Simulation summary

* dissociation of adsorbed CH3CHC into adsorbed CH2CHC and H on the N/Ti-terminated TiN(100) surface: harmonic transition-state theory on rev-vdW-DF2 (remark: this method missed its lab check on barriers) log10 of the forward rate coefficient in s⁻¹ at 200 °C 0.9, log10 of the forward rate coefficient in s⁻¹ at 300 °C 2.8, log10 of the forward rate coefficient in s⁻¹ at 400 °C 4.2, log10 of the reverse reaction rate per site in s⁻¹ at unit coverages and 300 °C 10.0
* gas-phase dissociation MoCp(CO)(NO)⁺ → Mo(CO)(NO)⁺ + Cp: ωB97M-V//ωB97X-D3(BJ) (remark: not checked against measurements; the double hybrid and the other functionals disagree; spin-contaminated) dissociation energy D_0 4.55 eV
* cubic Pd-Al compound PdAl(110) surface (P213, No. 198), outer planes as cut: AlPd/Al/Al/AlPd at depths of 0.0/0.7/1.1/1.7 Å: optB88-vdW//rev-vdW-DF2 (remark: not checked against measurements) γ_surf (at mid-range chemical potentials) 1.80 J/m^2
* the gas-phase reaction AlH(CH3)Cl → Al(CH2)Cl + H2: optB88-vdW//PBE0-D3(BJ) (remark: not checked against measurements) reaction enthalpy Δ_rH at T = 298 K 273.9 kJ/mol
* H⁺ fragment ion production via e⁻ + PbH2 → PbH + H⁺ + 2e⁻ in the gas phase: r2SCAN-D4//ωB97X-D3(BJ) (remark: not checked against measurements) thermochemical reaction threshold ΔE(0 K) 15.72 eV
* α-quartz SiO2 (P3221, No. 154), v_O-C_Si pair, charge +2, C1 symmetry, local vibrational mode: the 2nd highest of 2 found about its light atoms: r²SCAN (remark: its lab check passed, but had no case like this; further local modes may be missing) harm. freq. 1490 cm⁻¹, harmonic vibrational wavenumber after ¹²C → ¹³C isotopic substitution of the defect's C 1451 cm⁻¹
* 3C-SiC (F-43m) with Al on 0.926% of the Si sites (4.5×10²⁰ cm⁻³), periodic array of neutral dopants, at the undoped r2SCAN lattice, no spin-orbit coupling: LAK on r2SCAN geometries (remark: not checked against measurements) rms hole–defect scattering matrix element of the dopant multiplied by supercell volume Ω, for q = 0.48 Å⁻¹ at 0.05 eV from the valence band maximum 54 eV Å³
* a-Al2O3 slab with 7.2 surface OH per nm², reaction O-H* + MoOCl4 → O-MoOCl3* + HCl at a full inhibitor layer of butylphosphonic acid (bound by BuPO3H2 + OH* → PC4H10O3* + H2O; 5.4 per nm²), 1.11 nm² periodic slab, gas held at 10 Pa: transition-state theory on HSE06-D3(BJ)//r2SCAN+rVV10 (remark: not checked against measurements; from a constrained structure, not a true saddle; one patch of a glass that a learned potential made; the final products' energy is unknown; the reference layer relaxed to a lower form; the slab has a lower form; with estimated vibrations) log₁₀ of the net reaction rate per surface site (s⁻¹) at 250 °C, side reactions ignored -84.2, log₁₀ of the net reaction rate per surface site (s⁻¹) at 400 °C, side reactions ignored -65.6, log₁₀ of the net reaction rate per surface site (s⁻¹) at 550 °C, side reactions ignored -53.7
* the gas-phase dissociation AlEt2Cl⁺ → AlEt2 + Cl⁺: ωB97M-V//ωB97X-D3(BJ) (remark: not checked against measurements) dissociation energy D_0 9.57 eV
* Ga2O3 with an amorphous structure, O atom (neighbours Ga at 1.86 Å (which has 4 O), Ga at 1.92 Å (4 O), Ga at 1.99 Å (5 O); 2.9 Å from the defect) at an O vacancy (charge +1; the missing O was bonded to 3 Ga; nearest metals Ga at 1.7 Å, Ga at 2.0 Å, Ga at 2.3 Å, Ga at 3.3 Å and Ga at 3.3 Å): LAK on r2SCAN geometries (remark: a learned potential made the glass; this form is never the stable one in HSE06) spin-up minus spin-down s-electron count in the atomic PAW sphere 0.007 electrons, α minus β p-electron population in the atom's PAW sphere 0.049 electrons
* Al(CH2CHCH2)Cl2(a) → AlCl2(a) + CH2CHCH2(a), RhAl(110), Al/Rh termination: optB88-vdW//rev-vdW-DF2 (remark: this method puts whole depositions too far uphill) energy of reaction with all species adsorbed separately -0.31 eV
* a-In–Ga–Zn–O with cation ratio In:Ga:Zn = 3:1:1, Zn atom (bonded to 5 O; 3.90 Å from the defect) at an O vacancy holding one H (charge -1; as H on metal; the missing O was bonded to 2 In and 1 Zn; nearest metals In at 1.6 Å, In at 2.1 Å, In at 2.2 Å, Zn at 2.6 Å and Zn at 3.1 Å): LAK on r2SCAN geometries (remark: such values missed their lab check; a learned potential made the glass; it may ionize in a larger cell; metals trap two of the electrons, and in HSE06 such forms are almost never as stable as charge +1) ⁶⁷Zn quadrupolar coupling constant C_Q 25.0 MHz